DFT results

[DFT-PBEsol] gallium adatom on silver (111) (remark: the same calculation in r2SCAN+rVV10 missed its lab check on barriers): hopping diffusion barrier in the easiest direction = 0.063 eV
[r²SCAN+rVV10//rev-vdW-DF2] loss of one I atom from adsorbed MoOI to the surface, forming MoO* and I*, on Si-terminated Mo5Si3(110) (remark: this method puts whole depositions too far uphill): reaction energy (each species adsorbed separately) = 0.41 eV
[r²SCAN on HSE06 geometries] HfZrO4 [Pc], Y on Zr's site next to interstitial H, polar orthorhombic phase, Hf and Zr in alternate (001) planes, charge +1, spin 1/2, about C1 symmetry, nucleus: Y with 8 O at 2.14 to 3.02 Å and 1 H at 2.74 Å, part of the defect, 2.4 Å from the atom with the most spin (remark: a lower, rearranged state exists): net spin on the atom (in its Voronoi cell) = -0.001 electrons
[ωB97M-V/C-PCM//B3LYP-D4] the aqueous cleavage of the In-P bond of In(OH)2(H2O)-PH2 (a cluster model of InP) by HBr, 3 further explicit waters, etchant at 1 mol/L, its parts already together, a path on which the metal first binds the new group (remark: this method missed its lab check; the metal has fewer neighbors than in many solids, so may react far more easily than its film; the metal may hold too few waters; ωB97M-V's barriers on metals are below measured ones): Gibbs energy barrier at 25 °C (largest rise from the reactants or any minimum reached first) = 103.0 kJ/mol, log10 of the Eyring rate per bond in s⁻¹ (25 °C, 1 mol/L of preassociated etchant) = -5.2
[ωB97M-V/SMD//B3LYP-D4] the aqueous cleavage of the Si-O bond of SiF-O at a corner of the prism Si6O9, on the edge between its two triangles, whose other corners bear H (a cluster model of SiO2) by acid hydrolysis with H3O⁺, 3 further explicit waters, etchant at 1 mol/L, associative path (remark: this method missed its lab check; probably too high, as the hydronium must stay beside the bond): Gibbs energy of the product complex relative to the separated reactants (25 °C) = 41.3 kJ/mol
[harmonic transition-state theory on RPBE//rev-vdW-DF2] surface reaction Si3H8* + I* ⟶ SiH3SiH2SiH2* + HI* over Si-terminated Mo3Si(110) with 5.9 nm⁻² of preadsorbed I, 1.35 nm² of surface per periodic cell (remark: it may split as it lands; the layer rearranges into a higher form than its reference, and a lower one may exist): log10 of the forward rate constant in s⁻¹ (200 °C, per site at unit coverages) = -16.7, log10 of the forward rate constant in s⁻¹ (300 °C, per site at unit coverages) = -11.9, log10 of the forward rate constant in s⁻¹ (400 °C, per site at unit coverages) = -8.5
[harmonic transition-state theory on r²SCAN+rVV10//rev-vdW-DF2] surface reaction Ru(acac)2(CO)2* -> Ru(CH3C(O)CHC(CH2)O)(acac)(CO)2* + H* on the (10-15) surface of Ru precovered with 4.1 CH3 per nm², 1.69 nm² cell, acac: acetylacetonate (remark: the same calculation in rev-vdW-DF2 missed its lab check on clean surfaces' barriers; may be too fast, as any rise to the separated fragments isn't counted): log10 of the forward rate constant in s⁻¹ (200 °C) = 6.1, log10 of the forward rate constant in s⁻¹ (300 °C) = 7.2, log10 of the forward rate constant in s⁻¹ (400 °C) = 7.9
[a collision-limit estimate on ωB97M-V//PBE0-D3(BJ)] gas-phase reaction Ti(OMe)3(OSiMe3) → Ti(OMe)3 + OSiMe3 (remark: not checked against measurements; unsure, as CCSD(T) disagrees): log10 of an upper bound on the high-pressure rate constant in s⁻¹ (200 °C) = -30.1, log10 of an upper bound on the high-pressure rate constant in s⁻¹ (300 °C) = -21.3, log10 of an upper bound on the high-pressure rate constant in s⁻¹ (400 °C) = -15.2
[DFT-PBEsol] diffusion of the pair of substitutional W and a vacancy on Al sites along the Σ3 (112)[1-10] symmetric tilt grain boundary in L12 Al3Sc (remark: not checked against measurements): segregation energy from the same defect in bulk Al3Sc (negative if bound) = -1.10 eV
[DFT (r2SCAN)] Al vacancy near the interface of SiO2 deposited on the polar faces of Al0.25Ga0.75N, 1.4 Å into the Al0.25Ga0.75N from interface 2, the N face, (000-1), of Al0.25Ga0.75N against SiO2, at a site bonded to 4 N, Fermi level at the VBM of Al0.25Ga0.75N, against fcc Al (remark: one site in one model; includes a wider rearrangement of the stack; not converged with the cell's size; not checked against measurements): formation energy (charge +2) = 7.04 eV
[PBEsol on r²SCAN geometries] K-for-Ir substitution in amorphous Ir45Ta55, average over sites (remark: not checked against measurements; a learned potential made the glass; only 2 sites gave a value): substitution energy (against bulk K and bulk Ir) = 6.42 eV
[LAK on r²SCAN geometries] a-Ga-Zn-O (cation ratio Ga:Zn = 1:5), Zn atom (neighbours O at 1.93, 1.99 and 2.13 Å; H at 1.61 Å; nearest metal Ga at 2.69 Å; 1.61 Å from the defect) at an O vacancy holding one H (charge -1; as H on metal; the missing O was bonded to 1 Ga and 3 Zn; nearest metals Ga at 1.6 Å, Zn at 1.8 Å, Zn at 2.1 Å, Zn at 2.7 Å and Ga at 3.2 Å) (remark: such values missed their lab check; a learned potential made the glass; metals trap two of the electrons, and in HSE06 such forms are almost never as stable as charge +1): quadrupole coupling C_Q of ⁶⁷Zn = 21.9 MHz, field-gradient asymmetry η = 0.67
[DFT (r2SCAN)] Cu substituting for Ni at the Σ5 (310)[001] symmetric tilt grain boundary in fluorite NiSi2, solute at its minimum-energy site, area per solute 0.92 nm²: shortest Cu-Si distance from the solute = 2.31 Å, shortest Cu-Ni distance from the solute = 2.41 Å, Bader charge of the Cu solute = -0.06 e, Voronoi volume of the Cu solute = 14.4 Å³
[harmonic transition-state theory on RPBE//rev-vdW-DF2] *CH3CH2I → *CH3CHI + *H on Rh(111) predosed with iodine to 5.0 atoms nm⁻², 1.01 nm² of surface per periodic cell (remark: the reactant is unbound in this method, so this means little): log10 of the forward rate constant in s⁻¹ (200 °C) = -2.4, log10 of the forward rate constant in s⁻¹ (300 °C) = 0.2, log10 of the forward rate constant in s⁻¹ (400 °C) = 2.0
[optB88-vdW//rev-vdW-DF2] CH3O(a) → CH3(a) + O(a) on RuAl(110)-Al/Ru (remark: not checked against measurements): reaction energy (each species adsorbed separately) = -0.57 eV
[rev-vdW-DF2] α-cristobalite SiO2(101) surface with 4.9 single silanol groups per nm², band of the rock of CH3 bonded to Si (the highest in wavenumber of 3 such; 3 modes per cell) at the reacting site before the step O-SiMe3* + MgCp2 → O-Mg(C5H5)* + Si(C5H5)Me3 (earlier: SiMe3(NMe2) binds at O-H and loses NMe2 as HNMe2), cell covering 1.6 square nanometres (remark: such values missed their lab check in r2SCAN+rVV10): harmonic wavenumber (intensity-weighted mean) = 839 cm-1